{"compound": "bare TiN(100)", "system": "reaction Mo(PhEt)2 → Mo(PhEt)* + PhEt* (Mo(PhEt)2 = bis(ethylbenzene)molybdenum) at a full inhibitor layer of bis(dimethylamino)dimethylsilane (bound by SiMe2(NMe2)2 → SiC4H12N* + C2H6N*; 1.1 per nm²), 1.78 nm² cell, gas at 10 Pa", "method": "transition-state theory on r2SCAN+rVV10", "remark": "not checked against measurements; from a constrained structure, not a true saddle; with estimated vibrations", "log10 of the attempt frequency for reaction from the adsorbed state in s⁻¹ at 250 °C": 12.8, "log10 of the surface reaction rate constant relative to the adsorbed state, k in s⁻¹, T = 250 °C": -29.9}
{"compound": "amorphous SiO2 with 4.1 OH/nm²", "system": "reaction O-[C5H13O2Si]* + Hf(NEtMe)4 → O-Hf(NEtMe)3* + [C5H13O2Si]NEtMe (Hf(NEtMe)4 = tetrakis(ethylmethylamido)hafnium) at a full inhibitor layer of trimethoxy(propyl)silane (bound by Si(nPr)(OMe)3 + H* → SiC5H13O2* + CH4O; 2.8 per nm²), less one molecule per cell,, 1.45 nm² cell, gas at 10 Pa", "method": "transition-state theory on r2SCAN+rVV10", "remark": "not checked against measurements; crowded by its periodic images; one patch of a glass that a learned potential made; the slab has a lower form; with estimated vibrations", "log10 of the attempt frequency for reaction from the adsorbed state in s⁻¹ at 250 °C": 8.7, "log10 of the surface reaction rate constant relative to the adsorbed state, k in s⁻¹, T = 250 °C": -13.8}
{"compound": "clean (0001) facet of Ru", "system": "reaction HfCl4 → HfCl3* + Cl* at a full inhibitor layer of CF3COOH (bound by CF3COOH → C2O2F3* + ½ H2; 6.3 per nm²), 1.57 nm² cell, gas at 10 Pa", "method": "transition-state theory on r2SCAN+rVV10", "remark": "not checked against measurements; the inhibitors move aside, over an unknown barrier; with estimated vibrations", "log10 of the attempt frequency for reaction from the adsorbed state in s⁻¹ at 250 °C": 12.0, "log10 of the surface reaction rate constant relative to the adsorbed state, k in s⁻¹, T = 250 °C": -8.6}
{"compound": "bare W(110)", "system": "reaction EtSH → C2H5S* + H* (by C-H scission; EtSH = ethanethiol), 1.13 nm² cell, gas at 10 Pa", "method": "transition-state theory on r2SCAN+rVV10", "remark": "this method missed its lab check on sticking probabilities; with estimated vibrations", "log10 of the attempt frequency for reaction from the adsorbed state in s⁻¹ at 250 °C": 13.4, "log10 of the surface reaction rate constant relative to the adsorbed state, k in s⁻¹, T = 250 °C": 7.3}
{"compound": "clean (110) facet of Mo", "system": "reaction Si(OH)(OtBu)3 → Si(OtBu)3* + OH* (Si(OH)(OtBu)3 = tris(tert-butoxy)(hydroxy)silane), 1.12 nm² cell, gas at 10 Pa", "method": "transition-state theory on r2SCAN+rVV10", "remark": "this method missed its lab check on sticking probabilities; crowded by its periodic images; the adsorbed molecule has a nearly broken bond", "log10 of the attempt frequency for reaction from the adsorbed state in s⁻¹ at 250 °C": 13.0, "log10 of the surface reaction rate constant relative to the adsorbed state, k in s⁻¹, T = 250 °C": 12.6}
{"compound": "amorphous Al2O3 with 7.2 OH/nm²", "system": "reaction O-[C4H12NSi]* + MoO2Br2 → O-MoOBr2(O[C4H12NSi])* at a full inhibitor layer of bis(dimethylamino)dimethylsilane (bound by SiMe2(NMe2)2 + H* → SiC4H12N* + C2H7N; 1.8 per nm²), 1.11 nm² cell, gas at 10 Pa", "method": "transition-state theory on r2SCAN+rVV10", "remark": "not checked against measurements; from a constrained structure, not a true saddle; one patch of a glass that a learned potential made; the slab has a lower form; with estimated vibrations", "log10 of the attempt frequency for reaction from the adsorbed state in s⁻¹ at 400 °C": 13.2, "log10 of the surface reaction rate constant relative to the adsorbed state, k in s⁻¹, T = 400 °C": -5.2}